## Sr2Sb (I4/mmm), (100) surface, 4.9 Å film
DFT-PBEsol results
ionization potential: 2.31 eV

## (11$\bar{2}$0)-oriented rhombohedral Ga$_{4}$AlP$_{3}$As$_{2}$ surface (R3m), 5.9 Å film
HISS+SOC results
ionization potential: 6.01 eV

## Te2SeO7, sheet
DFT-HSE06 results
ionization potential: 9.03 eV

## (110)-oriented triclinic La$_{3}$AuS$_{6}$ surface (P$\bar{1}$), 3.6 Å film
EV93 results
ionization potential: 4.93 eV

## (010)-oriented M-fergusonite lutetium orthoniobate surface, 5.4 Å film
rev-vdW-DF2 results
ionization potential: 7.39 eV

## CdZn$_{2}$Se$_{3}$, isolated sheet
DFT-PBEsol results
ionization potential: 5.94 eV

## (010)-oriented monoclinic In$_{4}$GaPSb$_{4}$ surface (Cm), 8.9 Å film
r2SCAN+D3(BJ) results
ionization potential: 4.86 eV

## Mg2ZnN2 (C2/m), (100) surface, 4.6 Å film
HISS results
ionization potential: 4.53 eV

## (001)-oriented orthorhombic RbInPo surface (Cmcm), 11.0 Å film
TM results
ionization potential: 3.39 eV

## Cs$_{2}$KI$_{3}$, slab model of the (11$\bar{2}$0) surface, about 10 Å thick ({110} on the underlying cubic axes), with Rb for the outermost Cs
HSEsol results
ionization potential: 6.01 eV

## monoclinic USb$_{2}$O$_{6}$ (C2/m), isolated sheet, 2 layers
rVV10 results
ionization potential: 6.21 eV

## Hf2PtSe4Te2, sheet
DFT-PBEsol results
remark: doubtful
ionization potential: 4.65 eV

## (11$\bar{2}$0)-oriented rhombohedral Ga$_{4}$AlN$_{2}$P$_{3}$ surface (R3m), 5.4 Å film
DFT-PBEsol results
ionization potential: 5.31 eV

## trigonal TiSnPtSe$_{6}$ (P312), isolated sheet, 2 layers
rVV10 results
ionization potential: 5.81 eV

## (100)-oriented tetragonal CsCdAs surface (P4/nmm), 13.8 Å film
DFT-HSE06 results
ionization potential: 3.10 eV

## (010)-oriented monoclinic Cs$_{2}$Al$_{2}$P$_{2}$S surface (C2/m), 9.9 Å film
WC results
ionization potential: 3.64 eV

## BaSrSi (Pnma), (100) surface, 12.6 Å film
DFT (LDA) results
ionization potential: 0.79 eV

## (11$\bar{2}$0)-oriented hexagonal Sr$_{2}$Au$_{2}$PAs surface (P$\bar{6}$m2), 11.0 Å film
DFT-HSE06 results
ionization potential: 3.92 eV

## ZnTiN2 (Pna21), (010) surface, 6.5 Å film
DFT (LDA) results
ionization potential: 4.69 eV

## (100)-oriented tetragonal YBiSe surface (P4/nmm), 4.2 Å film
DFT-HSE06 results
ionization potential: 5.10 eV

## (11$\bar{2}$0)-oriented CaAl2Si2-type BaMg$_{2}$As$_{2}$ surface, 8.9 Å film
r2SCAN+rVV10 results
ionization potential: 4.21 eV

## (010)-oriented orthorhombic Cs$_{2}$PdS$_{2}$ surface (Cmc2$_{1}$), 12.5 Å film
DFT-r2SCAN results
ionization potential: 2.72 eV

## (100)-oriented orthorhombic Pb$_{3}$S$_{2}$Se surface (Immm), 8.4 Å film
r2SCAN+SOC results
ionization potential: 4.85 eV

## (100)-oriented orthorhombic KPdH surface (Cmcm), 5.4 Å film
HISS+SOC results
ionization potential: 3.53 eV